When Al(CH$_{3}$)$_{2}$ adsorbed on Al-terminated θ-CuAl$_{2}$(001) precovered with 2.2 dmap per nm² (1.83 nm² cell, dmap: 1-dimethylamino-2-propoxide) is calculated with r2SCAN+rVV10//rev-vdW-DF2 (remark: the same calculation in rev-vdW-DF2 missed its lab check on clean surfaces; the surface itself rearranges; the clean surface's cell may differ in width), the ΔΔE_ads vs. clean surface (positive = weaker binding) is 0.19 eV. When a Si vacancy near the SiO$_{2}$/SiC (4H) interface on the polar faces, structure model 3 (4H-SiC(0001) Si face against SiO$_{2}$, interface 1, 3.2 Å into the 4H-SiC, 4 C nearest neighbours) is calculated with TASK (remark: one site in one model; the defect moves or rebonds away from this site; the same calculation in HSE06 missed its lab check), the thermodynamic transition level ε(+2/+1) relative to the 4H-SiC valence band maximum is 0.84 eV.